* GdCuO2 (I41/amd): r2SCAN meta-GGA shear modulus G 48 GPa, Young's modulus (Y) 125 GPa
* wurtzite-derived orthorhombic zinc tin nitride (Pna2_1): r2SCAN meta-GGA formation energy per atom -0.1 eV atom⁻¹